hydrolytic cleavage of the silicon–nitrogen bond of the SiBN model compound Si(NH₂)₃-NHBH₂ facilitated by aqueous H₃PO₄ (3 further explicit waters, etchant at 1 mol/L, an alternative to the lowest path found, associative path) was studied in ωB97M-V/SMD//B3LYP-D4 (remark: this method missed its lab check; ωB97M-V's Si-N barriers are far below those from measured etch rates), where its ΔG‡ at 25 °C (maximum rise in G from the reactants or any prior minimum) equals 95.8 kJ mol⁻¹.

Within HSE06 ΔSCF on r2SCAN+rVV10 geometries, a surface Ga atom (bonded to 3 O, and to N of the adsorbate; 1.0 Å below the adsorbate-free surface's top heavy atom) beside the adsorbed product of the step O-Ta(NMe2)4* + H2O → O-Ta(NMe2)3(OH)* + HNMe2 (earlier: Ta(NMe2)5 binds at O-H and loses NMe2 as HNMe2) on a-InGaZnO₄ with OH coverage of 6.9 nm⁻² (coverage 0.86 per nm²) (remark: its lab check passed, but had no case like this; one small patch, and a learned potential made the glass; the surface is metastable, as it has a lower form; its calibration, in a metal, may not carry over; the product may have lower forms) is found to have a Ga 2p3/2 binding energy (referenced to the vacuum level of the adsorbate-free surface, calibrated to one measured line) of 1122.06 eV.

Within r²SCAN, a Ga atom (neighbours O at 1.81, 1.85, 1.90 and 2.02 Å; nearest metal Ga at 3.15 Å; 1.64 Å from the defect) at an O vacancy (charge +2; the missing O was bonded to 3 Ga; nearest metals Ga at 1.6 Å, Ga at 2.3 Å, Ga at 3.0 Å, Ga at 3.2 Å and Ga at 3.3 Å) in amorphous In-Ga-Zn oxide (In:Ga:Zn = 1:4:1) (remark: not checked against measurements; a learned potential made the glass; includes a lasting rearrangement of the glass; without the cell's charged background, about 0.2 eV higher per unit of positive charge; with the core hole its sign may differ) is found to have an initial-state Ga 1s core-level shift (CLS) from the mean Ga binding energy in the defect-free film of 0.42 eV and a Ga 1s binding energy shift without final-state effects, relative to the same atom in the absence of the defect of 0.36 eV.

Within binary-encounter-Bethe (BEB) theory on G0W0 levels//ωB97X-D3(BJ), gaseous ZnCl(OCH2CF3) (name: chloro(2,2,2-trifluoroethoxo)zinc) (remark: not checked against measurements) is found to have an ionization rate constant K_iz for Maxwellian electrons at T_e = 2 eV of 1.6e-16 m³/s, an ionization rate constant K_iz for Maxwellian electrons at T_e = 3 eV of 1.6e-15 m³/s, an ionization rate constant K_iz for Maxwellian electrons at T_e = 5 eV of 1.3e-14 m³/s and an ionization rate constant K_iz for Maxwellian electrons at T_e = 10 eV of 7.8e-14 m³/s.

A surface Ta atom (bonded to 5 N, and to N of the adsorbate; 0.5 Å below the adsorbate-free surface's top heavy atom; one of 3 alike) beside intact adsorbed Hf(NEtMe)4 on bare cubic TaN(100), distorted (coverage 0.65 per nm²) was studied in PBEsol ΔSCF on r2SCAN+rVV10 geometries (remark: its lab check passed, but had no case like this; the thin slab distorts; the surface is metastable, as it has a lower form; the slab is probably too thin, so it may be 0.4 eV off), where its E_B(Ta 4f7/2) − E_B(substrate Ta 4f7/2) equals -0.11 eV.

Within r²SCAN, a Zn atom (bonded to 5 O; to 4 O without the defect; 3.99 Å from the defect) at an O vacancy holding one H (charge +1; as H on metal; the missing O was bonded to 2 In and 1 Ga; nearest metals Ga at 1.8 Å, In at 2.5 Å, In at 2.5 Å, Zn at 3.2 Å and In at 3.6 Å) in amorphous InGaZnO_x (In/Ga/Zn molar ratio 5/1/6) (remark: not checked against measurements; a learned potential made the glass; without the cell's charged background, about 0.2 eV higher per unit of positive charge; with the core hole its sign may differ) is found to have an initial-state Zn 1s core-level shift (CLS) from the mean Zn binding energy in the defect-free film of 0.01 eV and a Zn 1s binding energy shift without final-state effects, relative to the same atom in the absence of the defect of 0.03 eV.

Within HSE06 on r2SCAN geometries, a Ga atom (neighbours O at 1.82, 1.88 and 1.94 Å; H at 1.60 Å; nearest metal Zn at 3.15 Å; 1.6 Å from the defect) at an O vacancy holding one H (charge +1; as H on metal; the missing O was bonded to 1 In, 1 Ga and 1 Zn; nearest metals Ga at 1.8 Å, Zn at 2.3 Å, In at 2.6 Å, Ga at 3.2 Å and Zn at 3.3 Å) in amorphous InGaZnO_x (In/Ga/Zn molar ratio 1/2/1) (remark: such values missed their lab check; a learned potential made the glass) is found to have a nuclear quadrupole coupling constant C_Q of ⁷¹Ga of -18.3 MHz and a quadrupolar asymmetry of 0.67.

Within RPBE on r2SCAN geometries, a recoil event initiated on the boron sublattice of boron nitride (hexagonal BN structure, bonded to 3 N, 192-atom cell at 0 K, at r2SCAN+rVV10's lattice, kicked along [1 -0.49 -0.51 -0.02], 31° from pointing at a bonded neighbour, on a line that passes 0.1 Å from the B atom 2.5 Å ahead, one trajectory after a recoil of 67.5 eV) (remark: not checked against measurements) is found to have a trajectory's peak potential energy above that of the defect-free crystal of 47.96 eV.